{"compound": "β-molybdenum disilicide", "measured": "MoSi2 (I4/mmm): Young's modulus = 405 GPa (ceramic, about 5% porosity); MoSi2 (tetragonal, I4/mmm): shear modulus = 162.9 GPa (298 K, about 95% dense, 5.966 g/cc)", "method": "DFT-r2SCAN", "shear modulus [GPa]": 165, "Young's modulus [GPa]": 397}
{"compound": "CaGeN", "space_group": "C2/m", "method": "DFT-r2SCAN", "shear modulus [GPa]": 39, "Young's modulus [GPa]": 98}
{"compound": "LiMgO4Sb", "space_group": "#74", "method": "r²SCAN+rVV10", "shear modulus [GPa]": 66, "Young's modulus [GPa]": 164}
{"compound": "Sc4C3", "space_group": "I-43d", "method": "DFT-r2SCAN", "shear modulus [GPa]": 70, "Young's modulus [GPa]": 176}
{"compound": "C3Hf4", "space_group": "#166", "method": "DFT-r2SCAN", "shear modulus [GPa]": 95, "Young's modulus [GPa]": 243}
{"compound": "B3O6Sc", "space_group": "#5", "method": "DFT-r2SCAN", "shear modulus [GPa]": 26, "Young's modulus [GPa]": 70}
{"compound": "BeCd3Te4", "space_group": "#215", "method": "r²SCAN+rVV10", "shear modulus [GPa]": 18, "Young's modulus [GPa]": 47}
{"compound": "wurtzite magnesium telluride", "method": "DFT-r2SCAN", "shear modulus [GPa]": 13, "Young's modulus [GPa]": 35}